Calculations on La2YLuO6 (Pm) (-1% uniaxial strain along [001]) with GGA-PBE yield a lattice constant a of 6.069 Å, a lattice constant b of 3.892 Å, a lattice constant c of 6.390 Å, a density of 7.023 g/cm³, a mean distance to the nearest neighbour of 2.274 Å and a shortest distance from La to its first shell of neighbours of 2.334 Å.
Calculations on D022-TiGa3 (I4/mmm) with GGA-PBE yield a lattice constant a of 3.809 Å, a lattice constant c of 8.825 Å, a density of 6.669 g/cm³ and a mean distance to the nearest neighbour of 2.693 Å. As measured, it has a = 3.789, c = 8.734 Å (D022).